DFT results

transition-state theory on r2SCAN+rVV10 gives the reaction RuCpEt(CO)2 → Ru(C5H5)(CO)2* + Et* (RuCpEt(CO)2 = dicarbonyl(cyclopentadienyl)(ethyl)ruthenium) on wurtzite CoO(0001) with 5.7 bridging OH per nm² (a model of cobalt's native oxide) (1.40 nm² cell, gas at 10 Pa) (remark: this method missed its lab check on sticking probabilities; a lower path may exist; the product can fall back, so it assumes a further step that takes 1 s; the saddle may be that of another motion; with estimated vibrations) a log10 of the net turnover frequency in s⁻¹ at 150 °C, neglecting competing reactions of -19.4, a log10 of the net turnover frequency in s⁻¹ at 250 °C, neglecting competing reactions of -18.6, a log10 of the net turnover frequency in s⁻¹ at 350 °C, neglecting competing reactions of -18.0 and a log10 of the net turnover frequency in s⁻¹ at 450 °C, neglecting competing reactions of -17.6.
transition-state theory on rev-vdW-DF2//r2SCAN+rVV10 gives the reaction O-[C3H9Si]* + Ru(EtCp)2 → O-Ru(EtCp)* + [C3H9Si]EtCp (Ru(EtCp)2 = bis(ethylcyclopentadienyl)ruthenium) at a full inhibitor layer of (dimethylamino)trimethylsilane (bound by SiMe3(NMe2) + H* → SiC3H9* + C2H7N; 2.7 per nm²), less one molecule per cell, on Mo native oxide, modeled as a-MoO₃ with 4.1 OH/nm² (at a gas pressure of 10 Pa, in a 1.46 nm² simulation cell) (remark: not checked against measurements; a lower path may exist; a structure isn't fully relaxed; from a constrained structure, not a true saddle; its electronic state is in doubt; one patch of a glass that a learned potential made; with estimated vibrations) a log10 k_fwd (k_fwd in s⁻¹, adsorbed reactant) at 250 °C of -41.9.
transition-state theory on rev-vdW-DF2//r2SCAN+rVV10 gives the reaction Cu(hfac)2 → Cu(hfac)* + hfac* (Cu(hfac)2 = bis(hexafluoroacetylacetonato)copper) at a full inhibitor layer of aniline (bound by aniline → C6H6N* + ½ H2; 1.9 per nm²) on clean Ru(0001) surface (at a gas pressure of 10 Pa, in a 1.57 nm² simulation cell) (remark: not checked against measurements; from a constrained structure, not a true saddle; with estimated vibrations) a log10 of the net turnover frequency in s⁻¹ at 150 °C, neglecting competing reactions of 4.1, a log10 of the net turnover frequency in s⁻¹ at 250 °C, neglecting competing reactions of 4.0 and a log10 of the net turnover frequency in s⁻¹ at 350 °C, neglecting competing reactions of 4.0.
transition-state theory on HSE06-D3(BJ)//r2SCAN+rVV10 predicts that the reaction [C4H9S]* + HfCl4 → Cl* + [C4H9S]HfCl3 at a full inhibitor layer of butanethiol (bound by BuSH + OH* → C4H9S* + H2O; 5.8 per nm²) on hydroxylated hexagonal La₂O₃(0001) (10.0 OH/nm²) (at a gas pressure of 10 Pa, in a 1.20 nm² simulation cell) (remark: not checked against measurements; a higher saddle may lie on the way; from a constrained structure, not a true saddle; other bonds change too; the slab has a lower form; the surface has many forms, and lower ones may exist; with estimated vibrations) has a log10 of the net turnover frequency in s⁻¹ at 150 °C, neglecting competing reactions of -23.3, a log10 of the net turnover frequency in s⁻¹ at 250 °C, neglecting competing reactions of -19.3 and a log10 of the net turnover frequency in s⁻¹ at 350 °C, neglecting competing reactions of -16.6.